| Crystal | Case | Theory | Remark | Result |
|---|---|---|---|---|
| Ni substituting for W at the Σ7 (321)[-111] symmetric tilt grain boundary in bcc W | GB coverage of one Ni atom per 0.38 nm², uniaxial strain along the GB normal at 0 K with no lateral strain, 60-site bicrystal supercell, shortest dimension 5.5 Å, 13 Å between GBs, zero strain at the solute-free bicrystal length, positive in tension | r2SCAN | not fully relaxed | axial stress at an applied strain of 10.5% 21.9 GPa; axial stress at an applied strain of 12% 21.6 GPa |
| the Σ11 (113)[1-10] symmetric tilt grain boundary in fcc Cu | pulled along its normal at 0 K with the lateral lattice held, 22-site bicrystal 2.5 Å across at its narrowest with boundaries 12 Å apart, 450 eV cutoff, strain counted from the clean bicrystal's length, tension positive | r2SCAN | - | axial stress at an applied strain of 0% -0.5 GPa; axial stress at an applied strain of 3% 5.5 GPa; axial stress at an applied strain of 6% 10.3 GPa; axial stress at an applied strain of 9% 14.4 GPa; axial stress at an applied strain of 12% 17.8 GPa; axial stress at an applied strain of 15% 19.9 GPa |
| interstitial hydrogen impurity at the Σ3 (111)[1-10] symmetric tilt grain boundary in body-centered cubic molybdenum | GB coverage of one H atom per 0.17 nm², uniaxial strain along the GB normal at 0 K with no lateral strain, 30-site bicrystal supercell, shortest dimension 4.5 Å, 14 Å between GBs, zero strain at the solute-free bicrystal length, positive in tension | PBEsol | - | axial stress at an applied strain of 16.5% 34.2 GPa |
| Hg replacing Al at the Σ5 [001](210) symmetrical tilt boundary of fcc Al | GB coverage of one Hg atom per 0.18 nm², uniaxial strain along the GB normal at 0 K with no lateral strain, 32-site bicrystal supercell, shortest dimension 4.0 Å, 15 Å between GBs, zero strain at the solute-free bicrystal length, positive in tension | PBEsol | - | axial stress at an applied strain of 16.5% 8.2 GPa; axial stress at an applied strain of 17.25% 8.3 GPa |
| Th replacing Ir at the Σ5 [001](210) symmetrical tilt boundary of fcc Ir | GB coverage of one Th atom per 0.17 nm², uniaxial strain along the GB normal at 0 K with no lateral strain, 30-site bicrystal supercell, shortest dimension 3.9 Å, 13 Å between GBs, zero strain at the solute-free bicrystal length, positive in tension | PBEsol | - | axial stress at an applied strain of 0% -29.6 GPa; axial stress at an applied strain of 3% -11.8 GPa; axial stress at an applied strain of 6% 2.2 GPa; axial stress at an applied strain of 9% 12.7 GPa; axial stress at an applied strain of 12% 19.9 GPa; axial stress at an applied strain of 15% 24.1 GPa |
| Zr substituting for Ni at the Σ9 (221)[1-10] symmetric tilt grain boundary in CsCl-type NiAl | GB coverage of one Zr atom per 0.25 nm², uniaxial strain along the GB normal at 0 K with no lateral strain, 56-site bicrystal supercell, shortest dimension 4.0 Å, 14 Å between GBs, zero strain at the solute-free bicrystal length, positive in tension | r2SCAN | a lower structure of the boundary may exist | axial stress at an applied strain of 0% -9.9 GPa; axial stress at an applied strain of 3% -1.5 GPa; axial stress at an applied strain of 6% 5.4 GPa; axial stress at an applied strain of 9% 10.4 GPa; axial stress at an applied strain of 12% 13.9 GPa; axial stress at an applied strain of 15% 15.9 GPa |
| a perfect crystal of C11b WSi2 | pulled normal to (101) at 0 K with the lateral lattice held and no shear, in its smallest cell, which allows no slip, tension positive | r2SCAN | - | axial stress at an applied strain of 0% 0.0 GPa; axial stress at an applied strain of 3% 13.0 GPa; axial stress at an applied strain of 6% 23.4 GPa; axial stress at an applied strain of 9% 31.4 GPa; axial stress at an applied strain of 12% 37.2 GPa; axial stress at an applied strain of 15% 41.4 GPa |
| a perfect crystal of CsCl-type IrAl | pulled normal to (111) at 0 K with the lateral lattice held and no shear, in its smallest cell, which allows no slip, tension positive | RPBE | - | axial stress at an applied strain of 0% 0.1 GPa; axial stress at an applied strain of 3% 9.8 GPa; axial stress at an applied strain of 6% 16.8 GPa; axial stress at an applied strain of 9% 21.6 GPa; axial stress at an applied strain of 12% 25.1 GPa; axial stress at an applied strain of 15% 27.5 GPa |
| the Σ5 (310)[001] symmetric tilt grain boundary in fcc Ag | pulled along its normal at 0 K with the lateral lattice held, 40-site bicrystal 4.1 Å across at its narrowest with boundaries 13 Å apart, 450 eV cutoff, strain counted from the clean bicrystal's length, tension positive | PBEsol | not fully relaxed | axial stress at an applied strain of 15% 7.1 GPa |
| Σ3 (111)[1-10] symmetric tilt grain boundary in fcc Rh | loaded normal to the GB at 0 K, lateral dimensions fixed, 12-site bicrystal, minimum width 2.7 Å, GB spacing 13 Å, 450 eV cutoff, strain relative to the clean bicrystal length, tension positive | r2SCAN | not fully relaxed | axial stress at an applied strain of 15% 22.9 GPa |